We ran ωB97M-V//r²SCAN+rVV10 on the reaction Ti* + SiF4(g) → [1 Si in Ti's place]* + TiF4(g) at a top Ti atom (originally bonded to 5 O) on clean rutile TiO$_2$(110) surface (surface area of 1.15 nm² per cell) (remark: not checked against measurements; sensitive to the slab's thickness) and found that its energy of reaction for the conversion is 1.12 eV. We ran r²SCAN+rVV10 on the reaction Hf* + WCl6(g) → [1 W in Hf's place, with 2 Cl adsorbed]* + HfCl4(g) at a top Hf atom (originally bonded to 6 O) on clean (-111)-oriented slab of monoclinic HfO$_2$ (surface area of 1.31 nm² per cell) (remark: not checked against measurements) and found that its energy of reaction for the conversion is -2.15 eV. We ran rev-vdW-DF2//r²SCAN+rVV10 on the reaction Mg* + ZrCl4(g) → [1 Zr in Mg's place, with 2 Cl adsorbed]* + MgCl2(g) at a top Mg atom (originally bonded to 5 O) on bare MgO(100) (1.41 nm² cell) (remark: not checked against measurements) and found that its energy of reaction for the conversion is -0.92 eV. We ran HSE06-D3(BJ)//r²SCAN+rVV10 on the reaction Zn* + TiF4(g) → [1 Ti in Zn's place, with 2 F adsorbed]* + ZnF2(g) at a top Zn atom (originally bonded to 3 O) on pristine wurtzite ZnO(10-10) (surface area of 1.34 nm² per cell) (remark: not checked against measurements) and found that its energy of reaction for the conversion is -0.07 eV.